Simulation summary

1. Ga5AlN6 (No. 65), (001) in-plane biaxial strain of -1%: HSE06 theoretical minimum direct energy gap 2.895 eV
2. NaRhS2 (No. 166): PBEsol (remark: without LO-TO splitting) top zone-centre optical mode 325 cm^-1
3. In2AlPSb2 (No. 156): PET-OMat-S (machine-learned potential) atomic volume 31 Å3/atom
4. In5AlP4Sb2 (P3m1), +0.75% uniaxial strain along [1-100]: r2SCAN E(ε) − E(0) 0.201 meV per atom, σ_uniaxial (tensile > 0) 0.455 GPa